Computed values

SCAN gives Fe6GaAs in P-6m2 (no spin) a DOS within ~0.2 eV of E_F of 2.363 states/eV per atom.

DFT-PBEsol predicts that TiIrCo2 in P4/mmm (-1% biaxial strain in the (110) plane) has a DOS within ~0.2 eV of E_F of 1.028 states/eV per atom, an avg. Fermi velocity v_F of 3.205 10⁵ m/s, a strain energy per atom of 4.482 meV/atom and an average in-plane normal stress (+ tensile, − compressive) of -5.624 GPa.